DFT results

HSE predicts that a near-interfacial C atom occupying one Si site in a stack of SiO2 on the polar planes of 4H-SiC (interface 2: SiO2 on C-face 4H-SiC(000-1), depth in SiC: 1.4 Å, nearest neighbors of site: 4 C) (remark: one site in one model; this method missed its lab check) has an isotropic C-13 hyperfine parameter of the atom with the largest spin population, charge -1 of 109.1 MHz.